First-principles data

bismuth tellurium chloride (space group P6_3mc), +1.5% (0001) biaxial strain by PET-OMat-S+D3(BJ) (machine-learned potential) => volume 33.1 Å³/atom
NbHf4N5 (space group I4/mmm) by PET-OMat-S (machine-learned potential) => elastic constant C44 89.97 GPa, Poisson's ratio (Hill average) 0.289, longitudinal speed of sound in a polycrystal 5.861 km/s, transverse speed of sound in a polycrystal 3.195 km/s, elastic Debye temperature 469.4 K